Calculated properties

r2SCAN predicts that orthorhombic H₈PaSr₂ in Immm has a magnetisation of 0.091 T and a spin polarisation at Fermi level of 100 %. r2SCAN gives tetragonal GeHfMn in P4/nmm a magnetisation of 0.75 T and a spin polarisation at Fermi level of -26 %. r2SCAN predicts that trigonal CaO₈RbRu₂ in P3̄m1 has a magnetisation of 0.15 T and a spin polarisation at Fermi level of 100 %. r2SCAN predicts that orthorhombic Rh₅TiZr₆ in Immm has a magnetisation of 0.14 T and a spin polarisation at Fermi level of -4 %. r2SCAN predicts that hexagonal HfScTi in P6̄m2 has a magnetisation of 0.11 T and a spin polarisation at Fermi level of -29 %. r2SCAN gives monoclinic Ca₃Ce₂N₆Pa in C2/m a magnetisation of 0.061 T and a spin polarisation at Fermi level of 100 %. r2SCAN gives rhombohedral CaNiPt₂ in R3̄m a magnetisation of 0.035 T and a spin polarisation at Fermi level of 1 %. r²SCAN+U predicts that trigonal CrInO₆U in P3̄1c has a magnetisation of 0.32 T. r²SCAN+U+rVV10 predicts that monoclinic CrF₆Sn₂ in C2/c has a magnetisation of 0.35 T. r²SCAN+U predicts that tetragonal F₆FeNiZn in P4₂nm has a magnetisation of 0.22 T. r2SCAN predicts that tetragonal Cl₂Cu₃O₄Sr₂ in I4/mmm has a magnetisation of 0.062 T. r2SCAN gives monoclinic AmNa₂O₃ in C2/c a magnetisation of 0.70 T. r²SCAN+U gives Ba2CuMgSb2F14 in P-1 a magnetisation of 0.038 T. r2SCAN gives monoclinic N₈Na₄Pu₃W in C2/m a magnetisation of 0.53 T and a spin polarisation at Fermi level of 100 %. r²SCAN+rVV10 gives hexagonal Bi₃La₁₀Sb₃ in P6̄2m a magnetisation of 0.069 T and a spin polarisation at Fermi level of 2 %. r2SCAN gives hexagonal BFeNb in P6̄2m a magnetisation of 0.13 T and a spin polarisation at Fermi level of 28 %.